Calculated properties

TiCoSi (space group P-62m) by r²SCAN => density of electronic states at ε_F 0.28 per eV per atom
calcium iridium silver carbide Ca₂IrAgC (space group P4/mmm) by r²SCAN => density of electronic states at ε_F 0.32 per eV per atom
NbRh₆Pt₂ intermetallic (space group C2/m) by r²SCAN => density of electronic states at ε_F 1.01 per eV per atom
YSc₃ intermetallic (space group P6₃/mmc) by r²SCAN => density of electronic states at ε_F 0.84 per eV per atom